Q: What does HSE06 give for Ba3SrSnS5 (space group Cm) (remark: doubtful: it includes the strain energy of another functional's geometry)?
A: The E_mix (ref. Sr4SnS5 and Ba4SnS5, both I4/m) is 3.881 meV per atom.

Task: estimate the r2SCAN result for Ba2Sr2SnS5 (space group Cm) (remark: doubtful: the cell and its end members may not have kept one structure).
Answer: E_mix (ref. Sr4SnS5 and Ba4SnS5, both I4/m) 8.222 meV per atom